gas-phase ion-pair dissociation e⁻ + SbH2(NCO) → SbH(NCO)⁺ + H⁻ + e⁻ / r2SCAN-D4//ωB97X-D3(BJ) (remark: not checked against measurements) / reaction threshold energy from thermochemistry at 0 K 10.27 eV
Ta in place of Hf paired with N in place of O at the 180° domain wall on (010) in polar orthorhombic (Pca21) HfO2, wall propagation by O passage through the cation plane, tetragonal mode flipped with zero polar-layer shift (local Pbca stacking), total defect charge 0, sites (0, 0, 0) and (0.25, -0.25, -0.25) of the nonpolar prototype cell, 3-fold O site, areal pair density 1/(53 Å²) / HSE06 on r2SCAN+rVV10 geometries (remark: not checked against measurements) / ΔE‡ of the domain-wall step through the defect, easier direction 0.966 eV / barrier to the wall stepping through the defect in the less favorable direction 1.358 eV / overall activation energy for the domain wall to cross the defect, easier direction 0.966 eV / overall activation energy for the domain wall to cross the defect, harder direction 1.399 eV / domain-wall propagation barrier in the absence of the defect, at equal wall area 0.930 eV
titanium trialuminide (I4/mmm), vacancy-mediated Pt diffusion, replacing aluminum, paired with a vacancy on the Al sublattice, rich limits from elemental solids or vacancy formation energy falling to zero, secondary compounds ignored / PBEsol on r2SCAN geometries (remark: the same calculation in r2SCAN missed its lab check; an upper bound; diffusion in real samples may be far faster) / activation energy of diffusion with equilibrium vacancies, Ti-rich 3.11 eV / activation energy of diffusion with equilibrium vacancies, Al-rich 3.65 eV
BaCuP (P6_3/mmc), after r2SCAN structural relaxation / r2SCAN + Boltzmann transport with a constant mean free path (remark: this method missed its lab check; the mean Hall coefficient's sign depends on the scattering that is assumed; the bands' parts of the mean Hall coefficient nearly cancel, so unequal scattering could change even its sign; so anisotropic that a polycrystal's value can lie far from the mean) / ordinary Hall effect (OHE) coefficient in a weak a-axis magnetic field at 295 K (negative for electrons) -45.8 ×10⁻¹⁰ m³/C / low-field ordinary R_H (295 K, H ∥ c) 31.1 ×10⁻¹⁰ m³/C / direction-averaged ordinary low-field Hall coefficient R_H at 295 K (negative for electrons) -20.1 ×10⁻¹⁰ m³/C
amorphous 1:4:1 indium-gallium-zinc oxide, Ga atom (bonded to 5 O; 3.88 Å from the defect) at interstitial H (charge +1; as a hydroxyl; nearest metals Ga at 2.5 Å, In at 2.7 Å, Ga at 2.8 Å, In at 3.1 Å and Ga at 3.2 Å) / LAK on r2SCAN geometries (remark: such values missed their lab check; a learned potential made the glass) / gallium-71 quadrupolar coupling C_Q -16.8 MHz
a-InGaZnO4 (cooling rate 3 K/ps), O atom (bonded to 2 In and 1 Zn at 1.88 to 2.05 Å), defect-free, melt-quenched sample 4 / r2SCAN meta-GGA (remark: such values missed their lab check; a learned potential made the glass) / ¹⁷O quadrupolar coupling constant C_Q 5.13 MHz / η (EFG) 0.33
wurtzite AlN with Mg on 12.5% of the cation sites and compensating vacancies on 4.17% of the N sites, stress-free, one quasi-random Al42Mg6N46 cell / r2SCAN meta-GGA (remark: the same calculation in r2SCAN+rVV10 missed its lab check) / thickness-mode electromechanical coupling coefficient kt² 9.7 %
P(CH3)3(ads) on θ-phase CuAl2(001), Al termination, A = 1.46 nm² / RPBE//rev-vdW-DF2 (remark: not checked against measurements) / mean energy of adsorption per adsorbed species at 0.7 nm⁻² (more negative = stronger binding, zero = unbound) -0.50 eV / mean energy of adsorption per adsorbed species at 1.4 nm⁻² (more negative = stronger binding, zero = unbound) -0.40 eV / mean energy of adsorption per adsorbed species at 2.1 nm⁻² (more negative = stronger binding, zero = unbound) -0.26 eV / mean energy of adsorption per adsorbed species at 2.7 nm⁻² (more negative = stronger binding, zero = unbound) -0.16 eV
Si(110) surface with each topmost Si atom bonded to one F atom, etch step (*Si)SiF3 + HF(g) → *SiH + SiF4(g) (HF breaking the last Si-Si back bond; once the site has reacted with 2 F2), in-plane cell area of 1.25 nm² / HSE06-D3(BJ)//r2SCAN+rVV10 (remark: its k-points omit Γ, so the gap may be too wide) / calculated E_g of the thin slab before reaction, surface states included 2.46 eV / highest occupied level of the slab relative to the vacuum level before reaction -7.44 eV / LUMO level of the slab before the etch step (E_vac = 0) -4.97 eV / calculated electronic band gap of the thin slab in the transition structure, with surface states included 2.44 eV
clean tungsten (110) surface, reaction HfCp(OMe)3 → C8H13HfO3* + H* (by C-H scission; HfCp(OMe)3 = (cyclopentadienyl)trimethoxohafnium) at a full inhibitor layer of bis(dimethylamino)dimethylsilane (bound by SiMe2(NMe2)2 → SiC4H12N* + C2H6N*; 1.3 per nm²), less one molecule per cell,, 10 Pa gas pressure, 1.48 nm² cell / transition-state theory on r2SCAN+rVV10 (remark: not checked against measurements; with estimated vibrations) / log10 of the site-normalised net rate (s⁻¹) at 150 °C, parallel reactions not considered 4.1 / log10 of the site-normalised net rate (s⁻¹) at 250 °C, parallel reactions not considered 4.1 / log10 of the site-normalised net rate (s⁻¹) at 350 °C, parallel reactions not considered 4.1
amorphous Al2O3 with 7.2×10¹⁴ OH/cm², MoCl5 adsorbed on a full inhibitor layer of benzotriazole (bound by benzotriazole + OH* → C6H4N3* + H2O; 3.6 per nm²), 10 Pa gas pressure, 1.11 nm² cell / transition-state theory on rev-vdW-DF2//r2SCAN+rVV10 (remark: not checked against measurements; one patch of a glass that a learned potential made; the slab has a lower form; with estimated vibrations) / log10 of the fractional coverage of physisorbed or chemisorbed intact molecules in equilibrium with the gas at 400 °C, not counting reactions -8.8
Ta (Im-3m), Mg on Ta's site / r2SCAN meta-GGA / point-defect relaxation volume from a 216-site supercell calculation 1.4 Å3 / distance from the point-defect atom to the closest tantalum atom 2.93 Å / Bader charge of the Mg defect atom 1.53 e
GeH4 on free-standing graphene, not dissociated, surface concentration 0.77E14 cm-2 / r2SCAN+rVV10 (remark: not checked against measurements) / adsorption energy (negative if bound) -0.21 eV
SiH2OH on CsCl-type RuSi(110) terminated by both Ru and Si / RPBE//rev-vdW-DF2 (remark: the same calculation in rev-vdW-DF2 missed its lab check) / formation energy (gas-phase references: H2O, SiH4, H2) -1.43 eV
gaseous MoSF2, name: difluorosulfidomolybdenum / PBE0-D3(BJ)//ωB97X-D3(BJ) (remark: not checked against measurements) / IE_v 9.45 eV / adiabatic ionization energy 9.01 eV / vertical electron affinity (VEA) 1.69 eV / electron affinity (adiabatic) 2.16 eV / VDE of the anion 2.39 eV
Mo(110), with half a layer of O in threefold hollows (2×1), Ta atom (bonded to 5 Cl, and to O of the surface) of intact adsorbed TaCl5, coverage 0.89 per nm² / PBEsol ΔSCF on r2SCAN+rVV10 geometries (remark: its lab check passed, but had no case like this; its calibration, in a metal, may not carry over; at best metastable, as a reacted form is lower; less sure for a transition metal in a compound) / tantalum 4f7/2 electron binding energy below the Fermi level after calibration against a single experimental peak 24.93 eV